{"formula": "gas-phase reaction Se(OtBu)2 → Se(OH)(OtBu) + Me2C=CH2", "xc": "ωB97M-V//PBE0-D3(BJ)", "remark": "not checked against measurements", "reaction enthalpy at 298 K [kJ/mol]": 72.9, "Gibbs energy of reaction at 298 K and 1 bar [kJ/mol]": 15, "Gibbs energy of reaction at 500 K and 1 bar [kJ/mol]": -27, "Gibbs energy of reaction at 700 K and 1 bar [kJ/mol]": -68}
{"formula": "GaBr⁺ + Cl dissociation pathway of isolated GaClBr⁺", "xc": "ωB97M-V//ωB97X-D3(BJ)", "remark": "not checked against measurements", "dissociation energy at 0 K [eV]": 3.66}
{"formula": "gas-phase reaction Sn(OEt)2 → Sn(OEt) + OEt", "xc": "a collision-limit estimate on ωB97M(2)//PBE0-D3(BJ)", "remark": "not checked against measurements", "log10 of an upper bound on the high-pressure rate constant in s⁻¹ (200 °C)": -18.7, "log10 of an upper bound on the high-pressure rate constant in s⁻¹ (300 °C)": -11.9, "log10 of an upper bound on the high-pressure rate constant in s⁻¹ (400 °C)": -7.2}
{"formula": "polar dissociation of an isolated MoCl4(NH2) molecule to MoCl3(NH2)⁺ and Cl⁻ by electron impact", "xc": "r2SCAN-D4//ωB97X-D3(BJ)", "remark": "not checked against measurements", "thermochemical threshold energy at 0 K [eV]": 6.96}